{"formula": "an O vacancy near the interface of amorphous La2O3 on amorphous SiO2", "case": "0.5 Å into the amorphous La2O3 from interface 1", "xc": "HISS", "remark": "one site in one model; a metastable level in HSE06; a nearby site is lower; a lower state of another sort isn't counted; includes a wider rearrangement of the stack; a lower structure may be missing; the same calculation in HSE06 missed its lab check", "+2/+1 trap level above the valence band edge of amorphous La2O3 [eV]": 3.95}